Computed values

Within hybrid DFT (HSE06), a Si dangling bond (backed by three N) with added Cl near the interface of SiO2 on Si3N4 (model 2) (2.3 Å into the amorphous Si3N4 from interface 1) (remark: one site in one model; the site was built around H, so may be tight; a lower structure may be missing; not checked against measurements) is found to have a binding energy with respect to atomic Cl (positive = exothermic binding), q = 0 → 0 of 4.19 eV, an energy gain on capture of a free Cl atom (positive if bound), Fermi level at the a-Si₃N₄ valence band maximum of 2.80 eV, a Cl binding energy with E_F at midgap of a-Si₃N₄ (free-atom reference, positive = bound) of 4.19 eV and a binding energy of Cl relative to a free Cl atom (positive if bound), Fermi level at the CBM of amorphous Si₃N₄ of 2.43 eV.

a near-interface Ge DB (three Ge back bonds) with extra Cl in Al₂O₃/Ge(001) (0.3 Å beneath the top (001) surface of Ge in contact with Al₂O₃, interface 1) was studied in hybrid DFT (HSE06) (remark: one site in one model; includes a wider rearrangement of the stack; the site was built around H, so may be tight; a lower structure may be missing; the passivant also bonds to other atoms; not checked against measurements), where its dissociation energy to release a free Cl atom with the Fermi level at the VBM of Ge (positive if bound) equals 0.84 eV, its binding energy E_b with respect to a free Cl atom (E_F at Ge mid-gap, E_b > 0 if bound) equals 1.17 eV and its dissociation energy to release a free Cl atom with the Fermi level at the CBM of Ge (positive if bound) equals 1.50 eV.

an N vacancy plus Cl close to the interface between Al₂SiO₅ and the (0001) face of GaN (1.5 Å deep in GaN, interface 1, Ga-face (0001) GaN/Al₂SiO₅) was studied in HISS (remark: one site in one model; the defect moves or rebonds away from this site; includes a wider rearrangement of the stack; not checked against measurements), where its binding energy with respect to atomic Cl (positive = exothermic binding), q = +2 → +2 equals 2.21 eV, its energy cost of removing the bound Cl as a free atom with the Fermi energy at the valence band edge E_v of GaN equals -0.92 eV and its binding energy relative to an isolated Cl atom with the Fermi level at midgap of GaN (positive = bound) equals 1.11 eV.

Within hybrid DFT (HSE06), a Si dangling bond (backed by two Si and one Ge) with added Cl near the interface of HfO2/SiO2 on Si0.5Ge0.5(001) strained to Si (depth 0.6 Å in Si₀.₅Ge₀.₅ from interface 1, upper Si₀.₅Ge₀.₅(001)/SiO₂ interface) (remark: one site in one model; the site was built around H, so may be tight; a lower structure may be missing; not checked against measurements) is found to have a binding energy with respect to atomic Cl (positive = exothermic binding), q = 0 → 0 of 4.04 eV, an energy cost of removing the bound Cl as a free atom with the Fermi energy at the valence band edge E_v of Si₀.₅Ge₀.₅ of 4.04 eV, a binding energy relative to an isolated Cl atom with the Fermi level at midgap of Si₀.₅Ge₀.₅ (positive = bound) of 3.97 eV and an energy released on binding a free Cl atom with the Fermi level at the bottom of the Si₀.₅Ge₀.₅ conduction band of 3.60 eV.